DFT results

According to DFT (r2SCAN), YNi$_{4}$Mn$_{3}$O$_{12}$ [Im$\bar{3}$] has a calculated band gap of 0.00 eV.
According to DFT (r2SCAN), LaPdAl [Pnma] has a density of 6.85 g/cm³, an energy above competing phases of -21 meV/atom, a cohesive energy of 4.71 eV/atom and a states at Fermi level of 0.30 per eV per atom.
According to DFT-PBE, FePdCu [Imm2] has a density of 9.45 g/cm³, an energy above competing phases of 45 meV/atom, a cohesive energy of 4.08 eV/atom and a states at Fermi level of 0.55 per eV per atom.
According to PBEsol+DMFT at 600 K with a fixed double counting, TiCoP [Pnma] (double counting: fixed, kelvin: 600) has a magnetic ions' share of the states at the poorer edge of the gap by DMFT, taken as 0 if there is no gap or a wide band sets it of 0.0 %.